Calculated properties

- dissociative (e,2e) reaction of gas-phase TaF leading to F⁺ and atomic Ta: r²SCAN-D4//ωB97X-D3(BJ) (remark: not checked against measurements; includes a large, rough spin-orbit shift; an atom's spin-orbit lowering may be too small) 0 K thermochemical limit for the reaction 23.54 eV